Calculations on MoTiN [I4_1md, No. 109] with LDA yield a volume of 11.6 Å³/atom.